First-principles data

Within DD-RSH-CAM, an iridium atom occupying a cadmium lattice site (IrCd) in ordered Mg0.75Cd0.25Te in P-43m, cubic (an ordered alloy) is found to have a d_min(Ir–Te), q = +2 of 2.53 angstrom, an Ir dopant offset from the lattice site at q = +2 of 0.10 angstrom, a d_min(Ir–Te), q = -1 of 2.66 angstrom and an Ir dopant offset from the lattice site at q = -1 of 0.30 angstrom.

An iridium atom occupying an arsenic lattice site (IrAs) in α-arsenic(III) telluride in C2/m, monoclinic (on the 4i site with 6 Te neighbours at a mean 2.87 Å) was studied in r2SCAN+rVV10, where its d_min(Ir–Te), q = 0 equals 2.62 angstrom and its Ir dopant offset from the lattice site at q = 0 equals 0.17 angstrom.